{"compound": "Zn₇Rh", "space_group": "Fm3̄m, no. 225", "method": "DFT (r2SCAN)", "unscreened Drude ħω_p [eV]": 6.62, "lowest bulk plasmon energy [eV]": 13.44, "localized surface plasmon resonance quality factor −ε1/ε2 at 633 nm": 0.19, "solar absorptance at zero transmittance [%]": 33, "luminous transmittance of a 10 nm thick film [%]": 19, "mean ε2 over 800–2500 nm (interband only, no Drude term)": 29}